Simulation summary

tetragonal AuCsI<sub>3</sub> perovskite in I4/mmm, geometry from r2SCAN plus rVV10 nonlocal correlation by G0W0 and the Wannier-Mott model, for the lowest exciton, which may be dark or indirect (remark: with the binding by the Wannier–Mott model) → calculated E<sub>g</sub> (optical) 0.87 eV [measured: optical gap 1.31 eV (distorted perovskite, optical reflectivity)]
rhombohedral Au<sub>6</sub>SrGe in R-3m, gold-197 Mössbauer spectra by r2SCAN meta-GGA → QS(Au) -1.71 mm/s, V<sub>zz</sub> at the Au nucleus -16.1 ×10²¹ V/m², EFG asymmetry parameter η at the Au site 0.05
Mn5Ge3B in P63/mcm by r2SCAN + spin-orbit coupling → m<sub>L</sub>(Ge) with spins along the c direction -0.002 Bohr magnetons, orbital magnetic moment of germanium with spins along the a axis -0.001 Bohr magnetons
orthorhombic zinc selenite in Pnma, C at the O position (C<sub>O</sub>), Wyckoff position 8d at (0.19, 0.08, 0.37), chemical potential limit that minimizes the defect formation energy by r2SCAN with HSE06 band edges (remark: further charges may be stable) → formation energy in the +4 charge state with the Fermi level at the valence band maximum -0.31 eV, formation energy in the +3 charge state with the Fermi level at the valence band maximum 1.37 eV